Simulation summary

MgMoF5 (magnesium molybdenum fluoride) (space group C2/c), neutral F vacancy defect (site 1 of 3), supercell of 28 atoms | GGA-PBEsol (remark: not the ground state; doubtful: the cell isn't fully relaxed) | net spin moment of the cell 7 μB | largest spin moment on one atom 1.831 μB
ilmenite-type ZnTiO3 (space group R-3), Ir replacing Ti, 1 out of 8 | r²SCAN | net spin moment of the cell 1 μB | largest spin moment on one atom 0.540 μB